transition-state theory on HSE06-D3(BJ)//r²SCAN+rVV10 gives the reaction [C4H9O3P]H* + Hf(NEtMe)4 → [C4H9O3P]Hf(NEtMe)3* + HNEtMe (Hf(NEtMe)4 = tetrakis(ethylmethylamido)hafnium) at a full inhibitor layer of butylphosphonic acid (bound by BuPO3H2 + OH* → PC4H10O3* + H2O; 3.4 per nm²), less one molecule per cell, on amorphous SiO2 with 4.1 OH per nm² (1.45 nm² cell, gas at 10 Pa) (remark: not checked against measurements; a chelated product may be lower; an upper limit; one patch of a glass that a learned potential made; the slab has a lower form; with estimated vibrations) a log10 of the net rate per site in s⁻¹, ignoring competing reactions (150 °C) of 4.1, a log10 of the net rate per site in s⁻¹, ignoring competing reactions (250 °C) of 4.1 and a log10 of the net rate per site in s⁻¹, ignoring competing reactions (350 °C) of 4.0.

transition-state theory on r²SCAN+rVV10 predicts that the reaction [S]* + Zr(NMe2)4 → NMe2* + [S]Zr(NMe2)3* (Zr(NMe2)4 = tetrakis(dimethylamido)zirconium) at a full inhibitor layer of butanethiol (bound by BuSH → C4H9* + S* + ½ H2; 2.7 per nm²) on clean W(110) surface (10 Pa gas pressure, 1.48 nm² cell) (remark: not checked against measurements; from a constrained structure, not a true saddle; the product can fall back, so it assumes a further step that takes 1 s; with estimated vibrations) has a log10 of the net rate per site in s⁻¹, ignoring competing reactions (150 °C) of -15.5, a log10 of the net rate per site in s⁻¹, ignoring competing reactions (250 °C) of -16.5 and a log10 of the net rate per site in s⁻¹, ignoring competing reactions (350 °C) of -17.1.

transition-state theory on optB88-vdW//r²SCAN+rVV10 gives the reaction N-H* + Ta(NMe2)5 → N-Ta(NMe2)4* + HNMe2 (Ta(NMe2)5 = pentakis(dimethylamido)tantalum) on non-crystalline Si3N4 with 4.3 surface NH2 and 4.3 surface NH per square nanometer (10 Pa gas pressure, 1.16 nm² cell) (remark: r2SCAN+rVV10 missed its lab check on sticking probabilities; its edge-sharing tetrahedra may be unusually reactive; one patch of a glass that a learned potential made; the slab has a lower form) a log10 of the net rate per site in s⁻¹, ignoring competing reactions (150 °C) of 3.6, a log10 of the net rate per site in s⁻¹, ignoring competing reactions (250 °C) of 2.4, a log10 of the net rate per site in s⁻¹, ignoring competing reactions (350 °C) of 1.5 and a log10 of the net rate per site in s⁻¹, ignoring competing reactions (450 °C) of 0.8.

transition-state theory on ωB97M-V//r²SCAN+rVV10 predicts that the reaction O-H* + SiMe2(NMe2)2 → O-SiMe2(NMe2)* + HNMe2 (SiMe2(NMe2)2 = bis(dimethylamino)dimethylsilane) on a-HfO2 (6.7 OH/nm²) (10 Pa gas pressure, 1.19 nm² cell) (remark: r2SCAN+rVV10 missed its lab check on sticking probabilities; one patch of a glass that a learned potential made; other bonds change too) has a log10 of the net rate per site in s⁻¹, ignoring competing reactions (150 °C) of 0.8, a log10 of the net rate per site in s⁻¹, ignoring competing reactions (250 °C) of -0.2, a log10 of the net rate per site in s⁻¹, ignoring competing reactions (350 °C) of -1.0 and a log10 of the net rate per site in s⁻¹, ignoring competing reactions (450 °C) of -1.5.

transition-state theory on rev-vdW-DF2//r²SCAN+rVV10 gives the reaction [C6H6N]* + MoCp2H2 → H* + [C6H6N]MoH(C5H5)2 (MoCp2H2 = bis(cyclopentadienyl)dihydridomolybdenum) at a full inhibitor layer of aniline (bound by aniline + OH* → C6H6N* + H2O; 4.5 per nm²), less one molecule per cell, on a-Al2O3 (7.2 OH/nm²) (10 Pa gas pressure, 1.11 nm² cell) (remark: not checked against measurements; from a constrained structure, not a true saddle; one patch of a glass that a learned potential made; the slab has a lower form; with estimated vibrations) a log10 of the net rate per site in s⁻¹, ignoring competing reactions (150 °C) of -29.3, a log10 of the net rate per site in s⁻¹, ignoring competing reactions (250 °C) of -23.9 and a log10 of the net rate per site in s⁻¹, ignoring competing reactions (350 °C) of -20.2.

transition-state theory on optB88-vdW//r²SCAN+rVV10 predicts that the reaction MoCl5 → MoCl4* + Cl* at a full inhibitor layer of pivalic acid (bound by tBuCOOH → C5H9O* + O* + ½ H2; 2.6 per nm²), less one molecule per cell, on clean Mo(110) surface (10 Pa gas pressure, 1.54 nm² cell) (remark: not checked against measurements; an upper limit; with estimated vibrations) has a log10 of the net rate per site in s⁻¹, ignoring competing reactions (250 °C) of 4.1, a log10 of the net rate per site in s⁻¹, ignoring competing reactions (400 °C) of 4.1 and a log10 of the net rate per site in s⁻¹, ignoring competing reactions (550 °C) of 4.0.

transition-state theory on r²SCAN+rVV10 predicts that the reaction [C7H5O]* + Ru(EtCp)2 → EtCp* + [C7H5O]Ru(EtCp)* (Ru(EtCp)2 = bis(ethylcyclopentadienyl)ruthenium) at a full inhibitor layer of benzaldehyde (bound by benzaldehyde → C7H5O* + ½ H2; 2.5 per nm²), less one molecule per cell, on clean Ru(0001) surface (10 Pa gas pressure, 1.57 nm² cell) (remark: not checked against measurements; the product can fall back, so it assumes a further step that takes 1 s; with estimated vibrations) has a log10 of the net rate per site in s⁻¹, ignoring competing reactions (150 °C) of -19.5, a log10 of the net rate per site in s⁻¹, ignoring competing reactions (250 °C) of -18.5 and a log10 of the net rate per site in s⁻¹, ignoring competing reactions (350 °C) of -17.9.

transition-state theory on rev-vdW-DF2//r²SCAN+rVV10 predicts that the reaction [C4H9S]* + Zr(NMe2)4 → NMe2* + [C4H9S]Zr(NMe2)3* (Zr(NMe2)4 = tetrakis(dimethylamido)zirconium) at a full inhibitor layer of butanethiol (bound by BuSH → C4H9S* + ½ H2; 6.1 per nm²) on bare Cu(111) (1.48 nm² cell, gas at 10 Pa) (remark: not checked against measurements; a higher saddle may lie on the way; a product has no bond to the surface, and might desorb; a surface atom is drawn up, over an unknown barrier; an inhibitor lifts off the surface, over an unknown barrier; from a constrained structure, not a true saddle; the product can fall back, so it assumes a further step that takes 1 s; with estimated vibrations) has a log10 of the net rate per site in s⁻¹, ignoring competing reactions (150 °C) of -41.3, a log10 of the net rate per site in s⁻¹, ignoring competing reactions (250 °C) of -36.7 and a log10 of the net rate per site in s⁻¹, ignoring competing reactions (350 °C) of -33.6.